Calculated properties

At the PBE level, Cs2TiBrICl4(100) (space group #107) (3.7 Å film) shows a valence band maximum below the vacuum level of 6.14 eV.
At the RPBE level, HfTiSe4(010) (space group #11) (7.7 Å film) shows a valence band maximum below the vacuum level of 5.84 eV.
According to PBEsol, Li3Au(110) (space group #225) (6.6 Å film) has a surface energy per unit area of 0.75 J/m^2.
At the PW91 level, a two-dimensional crystal of tetradymite-type Sb2SeTe2 (1 layer) shows an electron affinity (EA) of 4.25 eV.
According to PBE, the (001) surface of W2GeSi3 (space group Imma) (4.0 Å film) has an E_vac − EF of 4.59 eV.
According to r2SCAN, a neutral He interstitial in fcc rhodium metal (27-atom cell, from the pure elements) has an energy of formation of 5.16 eV.
At the PBE+D3(BJ) level, Sn at the Ga position (site 2 of 2) in defect chalcopyrite mercury gallium selenide (1 in 10) shows a total spin moment per cell of 0.925 μ_B and a maximum atom-resolved spin moment of 0.155 μ_B.
At the PBE level, MgTiCu2 (space group #123) shows a unit-cell parameter a of 3.104 Å and a unit-cell parameter c of 6.333 Å.